## Mo substituting for Al at the Σ3 (112)[1-10] symmetric tilt grain boundary in CsCl-type NiAl, 4.98 solute atoms per nm²
DFT-r2SCAN results
shortest Mo-Ni contact: 2.46 angstrom
shortest Mo-Al contact: 2.57 angstrom
Bader charge on the molybdenum solute: 0.06 e
expansion normal to the boundary relative to the clean boundary: 0.12 angstrom